{"compound": "Ag2MgSnS4", "space_group": "P-42m", "method": "DFT (r2SCAN)", "B0 [GPa]": 57}
{"compound": "triclinic Al4In3NaSe8", "space_group": "P1", "method": "r²SCAN+rVV10", "calculated bandgap energy [eV]": 0.89}